First-principles data

Q: What does vdW-DF-cx give for Mg substituting for Sb (site 3 of 3) in BiSb3S2Te4 [Cm] (1 in 9) (remark: doubtful: it includes the strain energy of another functional's geometry)?
A: The substitution energy is -1.8 eV.

Q: What does PBEsol give for a substitutional As impurity at the S site (As_S) in Sr3Sc2Cu2O5S2 [I4/mmm] (substituted fraction x = 1/4)?
A: The substitution energy is 1.6 eV.

Task: estimate the r2SCAN+rVV10 result for a substitutional P impurity at the Te site (P_Te) (next to 3 W) in ordered W0.5Mo0.5STe [P3m1] (substituted fraction x = 1/8) (remark: doubtful: it includes the strain energy of another functional's geometry).
Answer: substitution energy 0.1 eV

Task: estimate the PBEsol result for a substitutional Al impurity at the Si site (Al_Si) (site 3 of 15) in ordered Ge0.0625Si0.9375 [Cm] (substituted fraction x = 1/45) (remark: doubtful).
Answer: substitution energy 0.6 eV

Q: What does r2SCAN+D3(BJ) give for a substitutional P impurity at the S site (P_S) (next to 3 Ti) in TiMoS4 [P-6m2] (substituted fraction x = 1/16)?
A: The substitution energy is 2.5 eV.

Task: estimate the LDA result for a substitutional Sb impurity at the Sn site (Sb_Sn) in ordered Sn0.25Si0.75 [P-4m2] (substituted fraction x = 1/8) (remark: doubtful: it includes the strain energy of another functional's geometry).
Answer: substitution energy 0.5 eV

Task: estimate the PBE result for a substitutional Si impurity at the Ga site (Si_Ga) in ordered Ga0.5Al1.5O3 [R3] (substituted fraction x = 1/4) (remark: doubtful: it includes the strain energy of another functional's geometry).
Answer: substitution energy 1.5 eV

Task: estimate the PBEsol+D3 result for a substitutional C impurity at the N site (C_N) in Al2GaBNP3 [Amm2] (substituted fraction x = 1/4) (remark: doubtful: it includes the strain energy of another functional's geometry).
Answer: substitution energy 2.6 eV

Task: estimate the MACE-MPA-0 (machine-learned potential) result for a substitutional La impurity at the Ba site (La_Ba) in orthorhombic barium hydride (substituted fraction x = 1/8).
Answer: substitution energy 0.2 eV

Task: estimate the r2SCAN result for a substitutional F impurity at the O site (F_O) (next to 1 Hf and 2 Sn) in HfSnO4 [Cmmm] (substituted fraction x = 1/16) (remark: doubtful: it includes the strain energy of another functional's geometry).
Answer: substitution energy 0.9 eV

Task: estimate the LDA result for S substituting for P in Ga4AsPSb2 [Pm] (1 in 4) (remark: doubtful: it includes the strain energy of another functional's geometry).
Answer: substitution energy 0.0 eV

Q: What does PET-OMAD-S (machine-learned potential) give for a substitutional Li impurity at the Ag site (Li_Ag) in AgMg2GaS4 [Pmn21] (substituted fraction x = 1/4)?
A: The substitution energy is -2.0 eV.